Calculated properties

* ordered AlAs<sub>0.5</sub>Sb<sub>0.5</sub> in P3m1, No. 156: TASK electron band mass 0.17 m_0
* Ca<sub>2</sub>MgTeS<sub>2</sub> in C2/c, No. 15: HSE06 (remark: doubtful) electron band mass 0.41 m_0
* Ag2PbBr4 in C2/m: PBEsol electron band mass 0.43 m_0
* LiHfRhGe in F-43m, No. 216: MS1 electron band mass 0.52 m_0
* As4Se3SCl4 in Cm: rVV10 electron band mass 0.30 m_0
* HHgOF in Pnma: AM05 electron band mass 0.38 m_0
* NaCa<sub>2</sub>InCl<sub>6</sub> in R3, No. 146: HLE17 electron band mass 1.28 m_0
* Li<sub>2</sub>SrSe<sub>2</sub> in P-3m1, No. 164: r2SCAN+rVV10 electron band mass 0.62 m_0
* Mo<sub>3</sub>S<sub>2</sub>Se<sub>3</sub>Te in Cm, No. 8: rVV10 (remark: doubtful) electron band mass 0.66 m_0
* I<sub>2</sub>BrF in C2/m, No. 12: LDA electron band mass 0.66 m_0
* CuAgZnSiS4 in I-4: PBEsol electron band mass 0.19 m_0
* Ba2Sr2SSe3 in Pmmm: WC (remark: doubtful) electron band mass 0.39 m_0